According to DFT-r2SCAN, trigonal CaMnTe₂ (space group P3m1) has a ΔH_f of -1.14 eV atom⁻¹.
At the DFT-r2SCAN level, hexagonal TaVGeC (space group P6̄m2) shows a ΔH_f of -0.51 eV atom⁻¹.
At the DFT-PBE level, MgHfBi (space group P4/nmm) shows a ΔH_f of -0.25 eV atom⁻¹.
At the DFT-r2SCAN level, hexagonal UAl₃C₃ (space group P6₃/mmc) shows a ΔH_f of -0.33 eV atom⁻¹.
At the DFT-r2SCAN level, orthorhombic CsPd₆S₃ (space group Cmmm) shows a ΔH_f of -0.43 eV atom⁻¹.
At the r2SCAN+U+rVV10 level, LiFe2OCl5 (space group Cm) shows a ΔH_f of -1.32 eV atom⁻¹.
According to r2SCAN+D4, triclinic IrXeF₇ (space group P1) has a ΔH_f of -1.30 eV atom⁻¹.
At the rev-vdW-DF2 level, monoclinic Lu₂SbSe₃I₃ (space group Cm) shows a ΔH_f of -1.15 eV atom⁻¹.